First-principles data

According to r2SCAN, the (001) facet of Au$_{2}$In$_{6}$Pd (space group No. 71) (20.6 Å slab) has an E$_{surf}$ of 0.7 J/m2.
According to PET-OMat-S (machine-learned potential), the (010) facet of AuLiP$_{2}$ (space group No. 12) (8.0 Å slab) has an E$_{surf}$ of 0.7 J/m2.
According to LDA, the (11-20) surface of BaTlAs (space group P3m1) (6.9 Å film) (remark: doubtful: it includes the strain energy of another functional's geometry) has an E$_{surf}$ of 0.6 J/m2.
According to PBEsol, the (10$\bar{1}$0) facet of F$_{6}$InNi (space group No. 148) (7.3 Å slab) has an E$_{surf}$ of 0.7 J/m2.
According to PET-MAD-S 1.6 (machine-learned potential), the (110) facet of ordered In$_{0.5}$Al$_{0.5}$P (space group No. 122) (6.0 Å slab) has an E$_{surf}$ of 0.9 J/m2.
According to vdW-DF2, the (010) surface of La8AgGa2 (space group C2/m) (7.7 Å film) (remark: doubtful: it includes the strain energy of another functional's geometry) has an E$_{surf}$ of 0.7 J/m2.
At the rMS-RPBEl level, the (11$\bar{2}$0) facet of IPSrZr (space group No. 160) (8.1 Å slab) (remark: doubtful: it includes the strain energy of another functional's geometry) shows an E$_{surf}$ of 0.4 J/m2.
At the PBEsol level, the (100) surface of Mn3Si (space group Pmmn) (4.1 Å film) (remark: doubtful) shows an E$_{surf}$ of 2.3 J/m2.
At the HSE06 level, the (11-20) surface of Hf2S (space group P63/mmc) (6.7 Å film) (remark: doubtful: it includes the strain energy of another functional's geometry) shows an E$_{surf}$ of 2.0 J/m2.
According to CHGNet 0.3.0 (machine-learned potential), the (100) surface of BaIr2In5 (space group Immm) (8.7 Å film) has an E$_{surf}$ of 0.4 J/m2.
At the PBEsol level, the (110) surface of MgScAu2 (space group Fm-3m) (7.0 Å film) shows an E$_{surf}$ of 1.2 J/m2.
According to BLYP, the (110) facet of AlFe$_{2}$W (space group No. 123) (8.1 Å slab) (remark: doubtful: it includes the strain energy of another functional's geometry) has an E$_{surf}$ of 1.8 J/m2.
According to BEEF-vdW, the (0001) facet of AuNi$_{3}$Sb$_{8}$ (space group No. 148) (7.3 Å slab) (remark: doubtful: it includes the strain energy of another functional's geometry) has an E$_{surf}$ of 1.0 J/m2.
At the PBEsol level, the (10$\bar{1}$0) facet of PdPt$_{2}$Sn$_{6}$ (space group No. 164) (3.9 Å slab) shows an E$_{surf}$ of 0.9 J/m2.
According to HSE06, the (11-20) surface of Mo2GaC (space group R3m) (6.0 Å film) (remark: doubtful: it includes the strain energy of another functional's geometry) has an E$_{surf}$ of 2.5 J/m2.
At the mBEEF level, the (110) facet of B2 LiTl (7.2 Å slab) (remark: doubtful: it includes the strain energy of another functional's geometry) shows an E$_{surf}$ of 0.5 J/m2.
According to r2SCAN, the (010) facet of CNbV (space group No. 62) (8.9 Å slab) has an E$_{surf}$ of 3.1 J/m2.
According to r2SCAN, the (100) facet of Br$_{4}$CaTl$_{2}$ (space group No. 12) (12.2 Å slab) has an E$_{surf}$ of 0.1 J/m2.
At the LDA level, the (11-20) surface of ZrAgAl (space group P-6m2) (9.0 Å film) (remark: doubtful: it includes the strain energy of another functional's geometry) shows an E$_{surf}$ of 2.0 J/m2.
According to MACE-MPA-0 (machine-learned potential), the (001) facet of AlCu$_{2}$ (space group No. 63) (4.2 Å slab) has an E$_{surf}$ of 1.1 J/m2.
According to PBEsol, the (110) facet of F$_{6}$PbZr (space group No. 67) (15.6 Å slab) has an E$_{surf}$ of 0.3 J/m2.
At the MACE-MPA-0 (machine-learned potential) level, the (10$\bar{1}$0) facet of CoFe$_{2}$ (space group No. 164) (10.3 Å slab) shows an E$_{surf}$ of 2.7 J/m2.
According to r2SCAN, the (110) facet of Fe$_{3}$Pd$_{5}$ (space group No. 123) (9.6 Å slab) (remark: doubtful: it includes the strain energy of another functional's geometry) has an E$_{surf}$ of 1.8 J/m2.
According to HSE12s, the (010) surface of Co4Ni (space group Immm) (7.0 Å film) (remark: doubtful: it includes the strain energy of another functional's geometry) has an E$_{surf}$ of 1.4 J/m2.